With PBEsol, we obtain for Ru₂Al₃ (#139) a resistivity times mean free path, ρλ (along c) of 30.63 10⁻¹⁶ Ω m².
Calculations on RuIr₂Si₂ (#164) with r2SCAN yield a resistivity times mean free path, ρλ (along c) of 12.45 10⁻¹⁶ Ω m².
Calculations on SrAg₂P₂ (#139) (on the lattice of SrPd2P2) with r2SCAN yield a resistivity times mean free path, ρλ (along c) of 59.19 10⁻¹⁶ Ω m².
Calculations on CaRuRhP2 (I-4m2) (on the lattice of SrRuRhP2) with r2SCAN yield a resistivity times mean free path, ρλ (along c) of 35.91 10⁻¹⁶ Ω m².
With BLYP, we obtain for BaLa (P-6m2) (on the lattice of BaSr) a resistivity times mean free path, ρλ (along c) of 17.02 10⁻¹⁶ Ω m².
With PBEsol, we obtain for Hf₄RhCu (#123) (on the lattice of Hf4RhAu) a resistivity times mean free path, ρλ (along c) of 29.96 10⁻¹⁶ Ω m².
Calculations on body-centered cubic V (-1.5% uniaxial strain along [111]) with AM05 yield a resistivity times mean free path, ρλ (along c) of 3.388 10⁻¹⁶ Ω m², an energy relative to the unstrained cell of 0.721 meV/atom and a uniaxial stress, positive in tension of -1.106 GPa.
Calculations on WPt₅ (#155) with r2SCAN (remark: doubtful) yield a resistivity times mean free path, ρλ (along c) of 13.59 10⁻¹⁶ Ω m².